Calculations on an O atom (bonded to 4 Zn at 1.96 to 2.10 Å) in amorphous Ga-Zn mixed oxide with a molar Ga-to-Zn ratio of 1:5 (no defects, quench #2) with LAK on r2SCAN geometries (remark: such values missed their lab check; a learned potential made the glass) yield a ¹⁷O quadrupolar coupling constant C_Q of 4.83 MHz.
With HSE06 on r2SCAN geometries, we obtain for an O atom (bonded to 2 In, 1 Ga and 1 Zn; 2.84 Å from the defect) at an O vacancy (charge 0; the missing O was bonded to 2 In, 1 Ga and 1 Zn; nearest metals Ga at 1.7 Å, In at 2.0 Å, In at 2.2 Å, Zn at 2.2 Å and Zn at 3.1 Å) in amorphous mixed oxide of indium, gallium and zinc in the atomic proportions 2:1:1 (remark: such values missed their lab check; a learned potential made the glass; it may ionize in a larger cell) a ¹⁷O quadrupolar coupling constant C_Q of -2.98 MHz.
With r²SCAN, we obtain for an O atom (bonded to 1 Ga and 3 Zn at 1.86 to 2.14 Å) in amorphous In-Ga-Zn oxide (In:Ga:Zn = 5:1:6) (defect-free, quenched sample 3) (remark: such values missed their lab check; a learned potential made the glass) a ¹⁷O quadrupolar coupling constant C_Q of -3.48 MHz and a quadrupole asymmetry parameter η of 0.22.
Calculations on an O atom (bonded to 4 Zn at 1.97 to 2.02 Å) in amorphous In-Zn mixed oxide with a molar In-to-Zn ratio of 1:3 (no defects, quench #3) with HSE06 on r2SCAN geometries (remark: such values missed their lab check; a learned potential made the glass) yield a ¹⁷O quadrupolar coupling constant C_Q of -2.26 MHz.
With r2SCAN with semicore states, we obtain for an O atom (bonded to 3 Ga at 1.83 to 1.95 Å) in amorphous Ga2O3 (defect-free, quenched sample 4) (remark: such values missed their lab check; a learned potential made the glass) a ¹⁷O quadrupolar coupling constant C_Q of 6.90 MHz.
With HSE06 on r2SCAN geometries, we obtain for an O atom (neighbours Ga at 1.91 Å (which has 5 O), In at 2.10 Å (5 O), In at 2.17 Å (6 O); 2.4 Å from the defect) at an O vacancy holding one H (charge +1; as H on metal; the missing O was bonded to 1 In and 3 Ga; nearest metals Ga at 2.0 Å, Ga at 2.3 Å, Ga at 2.4 Å, In at 2.5 Å and Ga at 3.7 Å) in InGaZnO4 with an amorphous structure (remark: such values missed their lab check; a learned potential made the glass) a ¹⁷O quadrupolar coupling constant C_Q of 6.55 MHz and a quadrupole asymmetry parameter η of 0.17.
With r²SCAN, we obtain for an O atom (bonded to 2 In and 2 Ga; to 1 In and 2 Ga without the defect; 2.61 Å from the defect) at an O vacancy (charge +2; the missing O was bonded to 2 In and 1 Ga; nearest metals Ga at 2.5 Å, In at 2.5 Å, In at 2.6 Å, Ga at 2.7 Å and In at 3.4 Å) in amorphous In-Ga mixed oxide with a molar In-to-Ga ratio of 1:1 (remark: such values missed their lab check; a learned potential made the glass; the sign means little, as η is near 1) a ¹⁷O quadrupolar coupling constant C_Q of -2.58 MHz and a quadrupole asymmetry parameter η of 0.96.
Calculations on an O atom (neighbours Zn at 1.89 Å (which has 5 O), Ga at 1.92 Å (4 O), Zn at 1.97 Å (4 O), In at 2.45 Å (6 O); 3.93 Å from the defect) at an O vacancy (charge +2; the missing O was bonded to 2 In, 1 Ga and 1 Zn; nearest metals In at 2.2 Å, Ga at 2.3 Å, In at 2.3 Å, Zn at 2.9 Å and Zn at 3.4 Å) in amorphous mixed oxide of indium, gallium and zinc in the atomic proportions 2:1:3 with LAK on r2SCAN geometries (remark: such values missed their lab check; a learned potential made the glass; includes a lasting rearrangement of the glass) yield a ¹⁷O quadrupolar coupling constant C_Q of -1.73 MHz and a quadrupole asymmetry parameter η of 0.56.